Simulation summary

Task: estimate the hybrid DFT (HSE06) result for BaMgLaBiO5 [Imm2].
Answer: energy of formation -2.50 eV/atom

Task: estimate the DFT (LDA) result for BaSrY₂O₅ [Cm] (remark: doubtful: it includes the strain energy of another functional's geometry).
Answer: energy of formation -3.45 eV/atom

Q: What does MACE-MPA-0 (machine-learned potential) give for LuAlTa2O8 [P2]?
A: The energy of formation is -3.25 eV/atom.

Q: What does SOGGA give for Ta₄Co₃Ir₃Al₆ [Fmm2] (remark: doubtful: it includes the strain energy of another functional's geometry)?
A: The energy of formation is -0.32 eV/atom.

Q: What does SevenNet-l3i5 (machine-learned potential) give for CaLa₃InSnGe₄ [Pm]?
A: The energy of formation is -0.75 eV/atom.

Q: What does r2SCAN+rVV10 give for Ti5O9 [P-1] (remark: doubtful: it includes the strain energy of another functional's geometry)?
A: The energy of formation is -3.34 eV/atom.
Experiment gives Ti5O9 (P-1) a formation enthalpy of -4319.5 kJ/mol, or -3.1978 eV/atom (298 K).

Task: estimate the MACE-MPA-0 (machine-learned potential) result for In₂Te [C2/m] (remark: doubtful).
Answer: energy of formation -0.22 eV/atom
When In2Te (orthorhombic, Pnnm) is measured, the formation enthalpy is -79.9 kJ/mol (298 K).

Task: estimate the r2SCAN+rVV10 result for BiSe₂ [C2/m] (remark: doubtful: it includes the strain energy of another functional's geometry).
Answer: energy of formation -0.35 eV/atom

Task: estimate the hybrid DFT (HSE06) result for WIr₂Al₈ [Immm] (remark: doubtful: it includes the strain energy of another functional's geometry).
Answer: energy of formation -0.62 eV/atom

Q: What does vdW-DF-cx give for MgSnBi₂ [I-42d] (remark: doubtful: it includes the strain energy of another functional's geometry)?
A: The energy of formation is 0.04 eV/atom.

Q: What does r2SCAN+rVV10 give for ZrRu [Cmcm]?
A: The energy of formation is -0.57 eV/atom.
Experiment gives ZrRu (Pm-3m) a formation enthalpy of -150 kJ/mol (calorimetry).

Q: What does MACE-MPA-0 (machine-learned potential) give for Au3Sn2 [Fdd2]?
A: The energy of formation is -0.11 eV/atom.

Q: What does SevenNet-0 (machine-learned potential) give for Hf₆CuZn₅ [Immm]?
A: The energy of formation is -0.19 eV/atom.

Task: estimate the PET-OMat-S (machine-learned potential) result for Hf4InGaC2 [C2/m].
Answer: energy of formation -0.75 eV/atom

Q: What does WC give for ordered Sn₀.₅Ge₀.₅Pb₃ [P-42m] (remark: doubtful: it includes the strain energy of another functional's geometry)?
A: The energy of formation is 0.28 eV/atom.

Q: What does DFT (r2SCAN) give for Pb₄CdTeSSe₃ [Pm] (remark: doubtful: it includes the strain energy of another functional's geometry)?
A: The energy of formation is -0.61 eV/atom.

Q: What does r2SCAN+D3(BJ)-ATM give for HgTl₂SnI₄ [C2/m]?
A: The energy of formation is -0.73 eV/atom.

Q: What does DFT-PBEsol give for Sc₈As₄S₃ [C2/m]?
A: The energy of formation is -1.56 eV/atom.

Task: estimate the DFT (r2SCAN) result for ScZr₇ [Immm].
Answer: energy of formation -0.01 eV/atom

Q: What does rMS-RPBEl give for Ag₂SnSSe₂ [Cmc2₁] (remark: doubtful: it includes the strain energy of another functional's geometry)?
A: The energy of formation is -0.14 eV/atom.

Task: estimate the DFT-PBEsol result for Sn₅S₆ [C2/m].
Answer: energy of formation -0.44 eV/atom

Task: estimate the DFT (r2SCAN) result for Al₃GaSb₄O₁₆ [C2].
Answer: energy of formation -2.22 eV/atom

Q: What does DFT-PBEsol give for In8TeSeS2 [Cm]?
A: The energy of formation is -0.26 eV/atom.

Task: estimate the MS0 result for Y2Sc2Cu4O4TeSe3 [I4mm] (remark: doubtful: it includes the strain energy of another functional's geometry).
Answer: energy of formation -1.97 eV/atom

Task: estimate the PET-MAD-S 1.6 (machine-learned potential) result for Rb₂GeClIBr₂ [Immm].
Answer: energy of formation -1.47 eV/atom

Q: What does hybrid DFT (HSE06) give for Ti₄C₃Bi [R-3m] (remark: doubtful: it includes the strain energy of another functional's geometry)?
A: The energy of formation is -0.80 eV/atom.

Task: estimate the hybrid DFT (HSE06) result for RhPd [P3m1] (remark: doubtful: it includes the strain energy of another functional's geometry).
Answer: energy of formation 0.06 eV/atom

Q: What does PET-MAD-S 1.6 (machine-learned potential) give for La2PbGe2 [P4/mbm]?
A: The energy of formation is -0.87 eV/atom.

Q: What does hybrid DFT (HSE06) give for Sn4SbP2 [R-3m] (remark: doubtful: it includes the strain energy of another functional's geometry)?
A: The energy of formation is 0.06 eV/atom.

Q: What does DFT (r2SCAN) give for PtSeS [P2/m] (remark: doubtful: it includes the strain energy of another functional's geometry)?
A: The energy of formation is -0.45 eV/atom.

Task: estimate the PET-OMat-S+D3(BJ) (machine-learned potential) result for a sheet of PdSe₆I₂ [P-1] (1 layer thick) (remark: doubtful: it relaxed to a cell whose proportions differ from the given one's by over 8%).
Answer: energy of formation -0.07 eV/atom

Task: estimate the DFT-PBEsol result for ordered Ta₀.₇₅Nb₀.₂₅Ru [P4/mmm].
Answer: energy of formation -0.27 eV/atom